DFT results

At the PBEsol level, In2GaAlS6 (space group #146) shows a crystal density of 4.376 g/cm^3, a mean nearest-neighbour (NN) spacing of 2.444 Å, an a of 6.339 Å, a length of lattice vector c of 16.97 Å and a first-shell ⟨d⟩ at the S site of 2.480 Å.